Computed values

r2SCAN gives monoclinic ordered Zr0.25Hf0.75Si0.75Ge0.25 (Pm, No. 6) a mean distance d_avg of the 7 nearest atoms from the Hf site of 2.770 angstrom.